Computed values

Within HISS, Zn2Si (#225) (remark: doubtful) is found to have an average DOS within approximately ±0.4 eV of the Fermi level of 0.145 states/eV per atom.
Within GGA-PBEsol, Lu2CrO6 (#121) is found to have a computed band gap Eg of 2.14 eV.
Within HSE, GaAlSSe2 (#9) (-1.5% biaxial strain in the (001) plane) is found to have a V/N of 23.8 Å³ per atom.
Within HSE, Pb2Sb2O7 (lead antimonate) (#74) is found to have a formation energy per atom of -1.32 eV/atom.
Within PET-OMat-S (machine-learned potential), YCuSe2 (#10) is found to have a V/N of 23.3 Å³ per atom.
Within vdW-DF3-opt2, CdGa2SnAs4 (#121) is found to have a V/N of 25.6 Å³ per atom.
Pd4ZnGaP (#123) was studied in HSE, where its computed band gap Eg equals 0.00 eV.
Within GGA-PBEsol, Cs2RhClBr5 (#107) is found to have a V/N of 31.6 Å³ per atom.
Ca2PdIn (#123) was studied in GGA-PBEsol, where its average DOS within approximately ±0.2 eV of the Fermi level equals 0.483 states/eV per atom, its mean Fermi velocity ⟨vF⟩ equals 6.521 10⁵ m/s, its arithmetic mean of the Voigt and Reuss shear moduli equals 21.46 GPa, its Hill-averaged Young's modulus equals 56.05 GPa, its stiffness matrix element C11 equals 75.37 GPa and its stiffness matrix element C12 equals 30.55 GPa.
Within GGA-PBEsol, fluorite-type CoSi2 (Fm-3m) (+2.25% shear strain between [110] and [001]) is found to have a lowest zone-center optical phonon frequency (negative if imaginary) of 334.9 cm^-1.
Within rMS-RPBEl, TaMoZn4 (#216) is found to have a formation energy per atom of -0.08 eV/atom.
Within PET-OMat-S (machine-learned potential), chalcopyrite copper aluminum diselenide (remark: without LO-TO splitting) is found to have a top zone-centre optical mode of 351 cm^-1.
K2MgGeSe4 (#121) (+1.2% biaxial strain in the (110) plane) was studied in LDA, where its V/N equals 25.4 Å³ per atom.
CsCoO2 (#129) was studied in HSE (remark: not the ground state), where its density ρ equals 5.110 g/cm3, its mean nearest-neighbour distance equals 2.091 Å, its unit cell dimension a equals 3.894 Å, its lattice parameter c equals 9.597 Å and its mean distance between the cesium site and the 5 closest atoms equals 3.027 Å.
Within GGA-PBEsol, BaLaNO (#160) (+1.5% biaxial strain in the (10-10) plane, other dimensions held) is found to have a strain energy Es of 5.131 meV/atom and an average in-plane stress (tensile positive) of 2.908 GPa.
Be2Zn3S4Te (#160) was studied in GGA-PBEsol (remark: doubtful), where its lattice thermal conductivity κL along c at 300 K equals 15.63 W/(m K).